ZrHfCa2N4 [R-3m] / r2SCAN / optical dielectric constant: 8.35 / lowest zone-centre optical mode frequency: 72 cm^-1 / highest Γ-point phonon frequency including LO–TO splitting: 642 cm^-1 / lowest polar phonon frequency: 72 cm^-1 / static birefringence Δn(0): 4.22
Ba3Ti3O12B2 [P31m] / r2SCAN / optical dielectric constant: 4.32 / lowest zone-centre optical mode frequency: 73 cm^-1 / highest Γ-point phonon frequency including LO–TO splitting: 1379 cm^-1
ZrTiCN4 [P3m1] / r2SCAN / optical dielectric constant: 7.59
Sr2Tl2O3 [R-3m] / r2SCAN / optical dielectric constant: 5.42 / lowest zone-centre optical mode frequency: 29 cm^-1 / highest Γ-point phonon frequency including LO–TO splitting: 464 cm^-1
Hf3GeO8 [P1] / r2SCAN / optical dielectric constant: 4.45 / lowest zone-centre optical mode frequency: 80 cm^-1 / highest Γ-point phonon frequency including LO–TO splitting: 800 cm^-1 / average polar-mode frequency ⟨ω⟩: 241 cm^-1
ZnGa2SiP4 [I-42m] / r2SCAN / optical dielectric constant: 9.42
Sn2SeBr2 [P2_1/m] / r2SCAN / optical dielectric constant: 8.00
hydrophilite (CaCl2) / r2SCAN / optical dielectric constant: 2.71
ZrCuLiS3 [Cmc2_1] / r2SCAN / optical dielectric constant: 8.31
TlAsSe2 [R-3m] / r2SCAN / optical dielectric constant: 23.87
Sc3AsO6 [P-3] / r2SCAN / optical dielectric constant: 4.12
Ag2Na2Br3Cl [P4/mmm] / r2SCAN / optical dielectric constant: 3.81 / frequency of the lowest-lying optical mode: 27 cm^-1 / highest Γ-point phonon frequency including LO–TO splitting: 209 cm^-1 / frequency ω for in-phase motion of silver and its periodic copies: 56 cm^-1
Li2BAsO4 [Cc] / r2SCAN / optical dielectric constant: 2.50 / lowest zone-centre optical mode frequency: 75 cm^-1 / highest Γ-point phonon frequency including LO–TO splitting: 1487 cm^-1
BaS2O7 [C2] / r2SCAN / optical dielectric constant: 2.58 / lowest zone-centre optical mode frequency: 19 cm^-1 / highest Γ-point phonon frequency including LO–TO splitting: 1364 cm^-1
NaGeP [P63mc] / r2SCAN / optical dielectric constant: 8.97
CsAsO3 [Cmc2_1] / r2SCAN / optical dielectric constant: 2.48 / lowest zone-centre optical mode frequency: -35 cm^-1 / highest Γ-point phonon frequency including LO–TO splitting: 980 cm^-1
Be4NaP3 [Cmcm] / r2SCAN / optical dielectric constant: 8.32
Pb2CaRaF8 [I-4m2] / r2SCAN / optical dielectric constant: 2.73 / frequency of the lowest-lying optical mode: 56 cm^-1 / frequency of the highest phonon mode: 361 cm^-1
KBO2 [Fd-3m] / r2SCAN / optical dielectric constant: 2.91 / frequency of the lowest-lying optical mode: -130 cm^-1 / highest Γ-point phonon frequency including LO–TO splitting: 1074 cm^-1
V2ZrO6Cl2 [P-3m1] / r2SCAN / optical dielectric constant: 3.88 / frequency of the lowest-lying optical mode: 76 cm^-1 / highest Γ-point phonon frequency including LO–TO splitting: 1009 cm^-1 / greatest of the three principal refractive indices: 1.98 / maximum principal value of the zirconium Born effective charge tensor: 8.41 e
ScNaRb2F6 [Fm-3m] / r2SCAN / optical dielectric constant: 2.12 / frequency of the lowest-lying optical mode: 66 cm^-1 / highest Γ-point phonon frequency including LO–TO splitting: 555 cm^-1 / greatest of the three principal refractive indices: 1.46 / maximum principal value of the scandium Born effective charge tensor: 3.30 e
Ta2BaO6 [P4/mmm] / r2SCAN / optical dielectric constant: 4.92 / lowest zone-centre optical mode frequency: 34 cm^-1 / highest Γ-point phonon frequency including LO–TO splitting: 997 cm^-1 / average polar-mode frequency ⟨ω⟩: 39 cm^-1
alpha-MgSO4 / r2SCAN / optical dielectric constant: 2.51 / frequency of the lowest-lying optical mode: 155 cm^-1 / highest Γ-point phonon frequency including LO–TO splitting: 1301 cm^-1 / dielectric factor 1/ε∞ − 1/ε0 in the Fröhlich coupling: 0.243
BiSeCl [Pnma] / r2SCAN / optical dielectric constant: 6.64
BiSI [P3m1] / r2SCAN / optical dielectric constant: 8.36
CuC4N3 [Pmn2_1] / r2SCAN / optical dielectric constant: 3.73
ThRb2F6 [P-62m] / r2SCAN / optical dielectric constant: 2.32
NaOCN [R3m] / r2SCAN / optical dielectric constant: 2.14 / lowest zone-centre optical mode frequency: 123 cm^-1 / highest Γ-point phonon frequency including LO–TO splitting: 2342 cm^-1
SnMg2S4 [Pnma] / r2SCAN / optical dielectric constant: 5.10 / lowest zone-centre optical mode frequency: 51 cm^-1 / highest Γ-point phonon frequency including LO–TO splitting: 421 cm^-1
ZnAuC3N3 [Ima2] / r2SCAN / optical dielectric constant: 2.37 / lowest zone-centre optical mode frequency: -9 cm^-1 / highest Γ-point phonon frequency including LO–TO splitting: 2291 cm^-1
CaSb2S4 [R-3m] / r2SCAN / optical dielectric constant: 9.23 / lowest zone-centre optical mode frequency: 32 cm^-1 / highest Γ-point phonon frequency including LO–TO splitting: 326 cm^-1 / average polar-mode frequency ⟨ω⟩: 66 cm^-1
CaHfB2O6 [R-3] / r2SCAN / optical dielectric constant: 3.20 / lowest zone-centre optical mode frequency: 154 cm^-1 / highest Γ-point phonon frequency including LO–TO splitting: 1398 cm^-1